an O vacancy in amorphous InGaZnO4 (cooled at 270 K/ps), 168-atom sample no. 5, Fermi level at the conduction band minimum, against ½O2 / DD-PBE0 (remark: a learned potential made the glass; not checked against measurements; corrected for the glass's own relaxation) / min. E_f over sites (charge state +2): 3.38 eV